Task: estimate the r2SCAN result for the (30-1) surface of Cu2ZnSiSe2S2 (space group C2).
Answer: surface energy σ 0.51 J/m²

Task: estimate the r2SCAN result for the (010) surface of Cd4ZnO5 (space group Cmc21).
Answer: surface energy σ 0.93 J/m²

Task: estimate the r2SCAN result for the (0001) surface plane of GdZnAl (space group P63/mmc).
Answer: surface energy σ 1.21 J/m²

Q: What does r2SCAN give for the (101) surface plane of CdBeO2 (space group I-42d)?
A: The surface energy σ is 1.35 J/m².

Task: estimate the r2SCAN result for the (0001) surface plane of MnTi3Se6 (space group R-3).
Answer: surface energy σ 0.42 J/m²

Q: What does r2SCAN+rVV10 give for the (10-10) surface plane of silver thioaluminate (space group P3m1) (remark: may be polar)?
A: The surface energy σ is 0.66 J/m².

Q: What does r2SCAN give for the (211) surface plane of Nb3Sb2Te5 (space group I-43m) (remark: may be polar)?
A: The surface energy σ is 0.87 J/m².

Q: What does r2SCAN+rVV10 give for the (210) surface plane of ordered In0.75Ga0.25Sb (space group P-43m) (remark: perhaps lowered by a distortion)?
A: The surface energy σ is 0.49 J/m².